We ran DFT-r2SCAN on a two-dimensional crystal of NbMo2Se4Te2 and found that its density of states within about 0.4 eV of the Fermi energy is 0.459 states/eV per atom.
When TaVSi (P-62m) is calculated with DFT-HSE06, the density of states within about 0.4 eV of the Fermi energy is 0.176 states/eV per atom, the electron spin polarization in an energy window around EF is -17.76 % and the maximum atom-resolved spin moment is 1.548 μ_B.
We ran DFT-PBEsol on GdYC4 (Cmmm) and found that its density of states within about 0.4 eV of the Fermi energy is 0.317 states/eV per atom, its electron spin polarization in an energy window around EF is -20.97 %, its maximum atom-resolved spin moment is 6.733 μ_B and its formation energy referenced to the I4/mmm phases of YC2 and GdC2 is 0.870 meV/atom.
We ran DFT-r2SCAN on Hf2MnIr (Fm-3m) and found that its density of states within about 0.4 eV of the Fermi energy is 0.205 states/eV per atom.